formula  space group  system  functional  remark  result
OsAl  Pm-3m  dissolved Au, rich limits set by the pure elements or spontaneous vacancies, ignoring other compounds  PBEsol on r2SCAN geometries  the same calculation in r2SCAN missed its lab check; this route is in doubt  activation energy for Os-vacancy-mediated diffusion at equilibrium under Os-rich conditions, referenced to the most stable site 4.38 eV; Os-rich equilibrium activation enthalpy of diffusion via V_Al, with its most stable site as the zero of energy 8.44 eV; Al-rich equilibrium activation enthalpy of diffusion via V_Os, with its most stable site as the zero of energy 3.67 eV; activation energy for Al-vacancy-mediated diffusion at equilibrium under Al-rich conditions, referenced to the most stable site 10.56 eV
hydroxylated monoclinic HfO2(001) surface (7.6 bridging OH/nm²)  -  surface O atom (bonded to 2 Hf, and to Al of the adsorbate; 0.6 Å below the adsorbate-free surface's top heavy atom) beside the adsorbed product of the step O-H* + AlMe2Cl → O-AlMeCl* + CH4, surface concentration Γ = 0.95 nm⁻²  HSE06 ΔSCF on r2SCAN+rVV10 geometries  its lab check passed, but had no case like this; the product may have lower forms  O 1s BE (vs. E_vac of the adsorbate-free surface, one-point calibration to experiment) 535.25 eV; XPS chemical shift of O 1s from the substrate component -0.06 eV
Rh (rhodium metal)  No. 225  substitutional-interstitial Al-H pair (Al on the Rh site), supercell with 108 lattice sites  PBEsol on rescaled r2SCAN geometries  not checked against measurements; only an order of magnitude, with no vibrational entropy  log₁₀ K_pair at 100 °C (dilute-limit equilibrium ratio of pair concentration to the product of isolated-solute concentrations, all per host atom) 1.9; log₁₀ K_pair at 400 °C (dilute-limit equilibrium ratio of pair concentration to the product of isolated-solute concentrations, all per host atom) 1.7
quartz-type germania  -  silicon substitutional on germanium adjacent to an aluminum substitutional on germanium (Si_Ge–Al_Ge), charge +1, spin 1, about C1 symmetry, nucleus: O with 1 Al at 1.68 Å and 1 Ge at 1.73 Å, 2.95 Å from the atom with the most spin  HSE  -  p contribution to the site's PAW-sphere spin magnetisation 0.091 electrons
4H-silicon carbide  No. 186  fluorine interstitial defect adjacent to the silicon vacancy (F_i–V_Si), lowest-energy configuration for each charge state  DD-r2SCAN  not checked against measurements  relaxation volume in charge state -2 with the Fermi level at the valence band maximum 8.9 Å3; relaxation volume in charge state -2 with the Fermi level at the conduction band minimum 7.9 Å3; gradient of formation energy against tensile biaxial strain, (001) plane, charge -2, p-type limit (EF at VBM) -152 meV/%; strain sensitivity of the defect formation energy under [100] uniaxial tensile stress, signed minimum over orientations (q = -2, Fermi level at VBM) -77 meV/%; maximum strain derivative of the defect formation energy over orientations, uniaxial tension along [100], charge state -2, Fermi level at the VBM -52 meV/%
wurtzite AlN  P63mc  Au on Al's site, neutral, 2 unpaired electrons, 1e20 defects/cm³  r2SCAN + T-matrix and Boltzmann transport  this method missed its lab check; leaves out scattering by the defect's spin or reorientation; rough, as its electronic state depends on the k-points  average rate of phonon scattering by defects at 2 THz 340 ns⁻¹; average rate of phonon scattering by defects at 3 THz 150 ns⁻¹; average rate of phonon scattering by defects at 4 THz 51 ns⁻¹; average rate of phonon scattering by defects at 6 THz 110 ns⁻¹; average rate of phonon scattering by defects at 8 THz 110 ns⁻¹; average rate of phonon scattering by defects at 12 THz 140 ns⁻¹
TaN (tantalum nitride)  No. 225  unsupported (100) film with a thickness of 0.22 nm, made, 1 monolayer, 300 K, transport along [001]  PBEsol on rescaled r2SCAN geometries  not checked against measurements  ballistic Landauer conductance per width 5.73 G₀/nm; G_ballistic/A 2.03 ×10¹⁵ S/m²; (G_bal/A)/(G_bal/A)_bulk 1.35; conductivity relative to bulk at the same constant relaxation time 0.820; majority-spin fraction of the ballistic conductance 52 %
CHCHCHCHCHCH* → 2 CHCHCH* on Ir(100)  -  -  RPBE//rev-vdW-DF2  -  forward barrier Ea,fwd, referenced to the adsorbed reactant 1.31 eV
α-cristobalite SiO2(101) surface with 4.9 single silanol groups per nm²  -  band of the Si-O stretch of OH bonded to Ir and Si (one mode per cell) at the reacting site after the step O-H* + Ir(EtCp)(cod) → O-Ir(cod)* + EtCpH (cod = 1,5-cyclooctadiene), supercell cross-section 1.6 nm²  rev-vdW-DF2  not checked against measurements; the product may have lower forms  infrared intensity I⊥ (per cell, field perpendicular to the surface plane) 31 km/mol
Co (cobalt)  No. 194  unsupported (10-10) film with a thickness of 1.7 nm, made, 16 atomic planes, top and bottom Co-terminated and truncated 0.71 Å above the next plane, [0001] transport at 300 K  RPBE on rescaled PBEsol geometries  not checked against measurements  conductance per unit width in the ballistic limit (Fermi energy shifted by -0.2 eV) 22.2 G₀/nm; conductance per unit width in the ballistic limit (Fermi energy shifted by -0.1 eV) 22.0 G₀/nm; conductance per unit width in the ballistic limit (Fermi energy shifted by +0.1 eV) 24.0 G₀/nm; conductance per unit width in the ballistic limit (Fermi energy shifted by +0.2 eV) 24.4 G₀/nm
MgO (magnesium oxide)  -  manganese substitutional on magnesium (Mn_Mg), total magnetic moment 4 μB for q = +1 and 5 μB for q = 0  r²SCAN  such values missed their lab check  PL FWHM (0 K, electron capture, initial charge +1) 0.83 eV
adsorbate-free W(110)  -  C atom (in C8H10O2Ru; bonded to 3 H and C; one of 2 alike) of the adsorbed product of the step Ru(dmbd)(CO)3 → Ru(dmbd)(CO)2* + CO* (dmbd = 2,3-dimethylbutadiene), surface concentration Γ = 0.88 nm⁻²  r2SCAN on r2SCAN+rVV10 geometries  the product may have lower forms  Bader charge on C in the ground state 0.05 e; final-state Bader charge of C, including the core-hole charge -1.14 e; Bader electrons gained by the adsorbate upon core-hole creation (overestimates the charge transfer) 0.68
amorphous oxide of In and Zn in the atomic ratio 2:1  -  In atom (bonded to 5 O; 3.19 Å from the defect) at an O vacancy holding two H (charge +2; as one H on metal and a hydroxyl; the missing O was bonded to 2 In and 2 Zn; nearest metals Zn at 2.2 Å, In at 2.2 Å, Zn at 2.3 Å, In at 2.6 Å and In at 2.9 Å)  r²SCAN  not checked against measurements; a learned potential made the glass; includes a lasting rearrangement of the glass; without the cell's charged background, about 0.2 eV higher per unit of positive charge; with the core hole its sign may differ  initial-state In 1s core-level shift (CLS) from the mean In binding energy in the defect-free film 0.05 eV; ΔEB(In 1s, initial state) with respect to the same site in the defect-free cell -0.06 eV
gas-phase dissociative electron attachment e⁻ + Zr(NHtBu)(OMe)3 → Zr(NHtBu)(OMe)2⁻ + OCH3  -  -  B2GP-PLYP-D3(BJ)//ωB97X-D3(BJ)  not checked against measurements  minimum energy thermochemically required for the reaction at 0 K 4.66 eV
amorphous In-Ga-Zn-O (In:Ga:Zn = 2:1:2)  -  O atom (bonded to 2 In and 1 Zn; 2.77 Å from the defect) at interstitial H (charge -1; as H on metal; nearest metals Zn at 1.6 Å, Ga at 1.8 Å, In at 2.8 Å, In at 3.1 Å and In at 3.3 Å)  r²SCAN  such values missed their lab check; a learned potential made the glass; usually not the lowest form at this charge  ¹⁷O C_Q 4.94 MHz; EFG asymmetry parameter η 0.26
amorphous Ga2O3 (a-Ga2O3)  -  O atom (bonded to 3 Ga; 3.09 Å from the defect) at an O vacancy holding two H (charge 0; as two H on metals; the missing O was bonded to 3 Ga; nearest metals Ga at 1.7 Å, Ga at 2.1 Å, Ga at 2.9 Å, Ga at 3.2 Å and Ga at 3.5 Å)  r²SCAN  not checked against measurements; a learned potential made the glass; with the core hole its sign may differ  initial-state O 1s core-level shift (CLS) from the mean O binding energy in the defect-free film -0.06 eV; ΔEB(O 1s, initial state) with respect to the same site in the defect-free cell 0.05 eV
adsorbate-free Ru(0001)  -  C atom (bonded to 2 H, N and C) of intact adsorbed (3-aminopropyl)triethoxysilane, surface concentration Γ = 0.63 nm⁻²  r2SCAN+rVV10  -  r(C-H) 1.10 Å; r(C-N) 1.48 Å; C-C bond distance 1.52 Å; z coordinate relative to the highest non-hydrogen atom of the slab without adsorbate 3.3 Å
B4 Ta3  No. 71  -  r2SCAN with spin–orbit coupling  not checked against measurements  spin-summed Fermi surface area 27.2 Å⁻²; average carrier speed at the Fermi level 7.69 ×10⁵ m/s; N(EF) 0.247 states/(eV atom)
a shorted capacitor of polar (Pca21) ZrO2 (111) between Ru(0001) electrodes  -  10 cation planes thick, hcp Ru strained to fit the film, abrupt single-domain model, polarization counted from cubic fluorite, planes counted from the interface that the polarization points away from  r2SCAN+rVV10  not checked against measurements  DOS at the Fermi level in cation layer 7 1.5e-05 per eV per cation; DOS at the Fermi level in cation layer 8 0.00031 per eV per cation; DOS at the Fermi level in cation layer 9 0.0054 per eV per cation; DOS at the Fermi level in cation layer 10 0.11 per eV per cation
GaN (P63mc) with Ca on 6.25% of the Ga sites (2.7×10²¹ cm⁻³)  -  periodic array of neutral dopants, at the undoped r2SCAN lattice, no spin-orbit coupling  LAK on r2SCAN geometries  not checked against measurements; the valence band edge is ill-defined  dopant-induced shift ΔE of the lowest-lying sublevel of the minority-spin valence-band edge -0.091 eV; host VBM character of the lowest VBM-derived minority-spin level 64 %; change in energy with doping of the next-to-lowest level split from the top of the valence band, for minority spin 0.349 eV; minority-spin spectral weight of the second-lowest VBM sublevel 29 %
Ge4 S3 Se1  No. 2  arsenic substitutional on germanium (As_Ge), ordered alloy, Wyckoff position 2i with 2 S and 1 Se neighbors at an average distance of 2.47 Å  HSE  this method missed its lab check  (+/-) level relative to the valence band maximum 1.05 eV; (+/-) level's depth below the conduction band minimum 0.58 eV
amorphous oxide of In and Zn in the atomic ratio 1:2  -  O atom (bonded to 1 In and 3 Zn; 2.92 Å from the defect) at interstitial H (charge -1; as a hydroxyl; nearest metals Zn at 2.2 Å, In at 2.5 Å, Zn at 2.5 Å, Zn at 2.6 Å and Zn at 2.7 Å)  r²SCAN  not checked against measurements; a learned potential made the glass; it may ionize in a larger cell; metals trap two of the electrons, and in HSE06 such forms are almost never as stable as charge +1; includes a lasting rearrangement of the glass; without the cell's charged background, about 0.2 eV higher per unit of positive charge; with the core hole its sign may differ  initial-state O 1s core-level shift (CLS) from the mean O binding energy in the defect-free film -0.09 eV; ΔEB(O 1s, initial state) with respect to the same site in the defect-free cell -0.04 eV
(2×1) Si(100) with one hydrogen atom chemisorbed on each atom of the surface dimers  -  etch step (*Si)2(*SiH)Si• + HBr(g) → (*Si)2(*SiH)SiBr + H(g) (the dangling bond taking Br from HBr), supercell cross-section 1.18 nm²  RPBE//r2SCAN+rVV10  r2SCAN+rVV10 missed its lab check on barriers; semilocal DFT tends to lower or remove radicals' barriers  E(TS) − E(adsorbed reactants) 0.67 eV; transition state energy ETS referenced to the free reactants 0.60 eV; backward barrier from the surface-bound products 0.03 eV; ΔE_overall (maximum of later-state minus earlier-state energy, incl. desorption) 0.67 eV
Mo (molybdenum)  No. 229  F randomly substituted for Mo, 12.0 defects per 100 lattice sites  r2SCAN on PBEsol geometries  the lattice partly rebuilt itself on relaxing  rough proportion of the projected density of states (PDOS) at the Fermi energy due to molybdenum 98 %; rough proportion of the projected density of states (PDOS) at the Fermi energy due to fluorine 2 %